Formula	Symmetry	Method	Remark	Result
Sr6N3H2Cl	P-3m1	r2SCAN+SOC	-	valence spin splitting 0.00 meV; valence spin splitting coefficient α 0.00 eV Å; conduction spin splitting 0.00 meV; conduction spin splitting coefficient α 0.00 eV Å
VNbPaO6	P-31c, No. 163	r2SCAN+U shifted to the HSE06 gap	-	refractive index at long wavelengths 2.52; electronic permittivity 6.33; refractive index at 589 nm 3.15; birefringence at long wavelengths 0.190; birefringence at 589 nm 0.082; onset of direct absorption at 1 per μm 2.11 eV
Ca2Pd12P7	P-3	r²SCAN	metallic, and in good metals electrons carry most of the heat	bulk over shear modulus 4.20; longitudinal sound speed 4.84 km/s; transverse sound speed 2.06 km/s; mean sound speed 2.33 km/s; Debye temperature 277 K; minimum lattice thermal conductivity 0.80 W/(m K)
Cu3Ag	Pmmm	r²SCAN	-	states at the Fermi level per eV per atom of its element (Cu 3d) 0.092; states at the Fermi level per eV per atom of its element (Ag 4d) 0.048